tetragonal KAlSe₂ (space group No. 140)
functional: PBEsol+D3(BJ)
electron effective mass: 0.37 m_e

tetragonal NaClF (space group No. 139), ε_biax = -1.6% in the (110) plane
functional: mBEEF
electron effective mass: 1.12 m_e

rhombohedral In₇Te₁₀ (space group No. 155), at p = 4.5 GPa
functional: DFT (PBEsol)
electron effective mass: 0.34 m_e

monoclinic Ca₅P₈ (space group No. 12)
functional: r2SCAN meta-GGA
electron effective mass: 0.49 m_e

defect chalcopyrite CdAl2Se4 (space group I-4)
functional: DFT (PBEsol)
electron effective mass: 0.18 m_e

tetragonal Sn₂TiO₄ (space group No. 135), +3% strain applied along the [110] axis
functional: r2SCAN meta-GGA
electron effective mass: 1.26 m_e

KYO2 (space group P63/mmc)
functional: DFT (PBEsol)
electron effective mass: 0.75 m_e

orthorhombic-I zirconium oxide, +1.6% biaxial (001) strain at constant perpendicular cell length
functional: r2SCAN meta-GGA
electron effective mass: 1.42 m_e

triclinic C₆H₁₁NO₂ (space group No. 2), +1% strain applied along the [010] axis
functional: r2SCAN+D3(BJ)-ATM
remark: doubtful: a label or description may not fit the structure that was computed
electron effective mass: 2.37 m_e

demicheleite-(Cl) (bismuth sulfide chloride)
functional: r2SCAN+D3(BJ)
electron effective mass: 0.67 m_e

monoclinic C₅H₅ClIAs (space group No. 11)
functional: DFT-LDA
electron effective mass: 1.68 m_e

C4H6I2N2Zn (space group Cmcm)
functional: GLLB-SC
electron effective mass: 1.12 m_e